Calculated properties

Crystal & Symmetry & Method & Partial DOS of Y 4d states at E$_{F}$ per eV and Y atom & Partial DOS of Sc 3d states at E$_{F}$ per eV and Sc atom & Partial DOS of Ag 4d states at E$_{F}$ per eV and Ag atom & Partial DOS of Au 5d states at E$_{F}$ per eV and Au atom \\
\hline
AuAgScY & F$\bar{4}$3m, cubic & DFT (r2SCAN) & 0.71 & 0.86 & 0.058 & 0.084 \\